DFT results

crystal	symmetry	functional	calculated smallest direct gap [eV]
ZrIrP	F-43m	PBEsol	0.996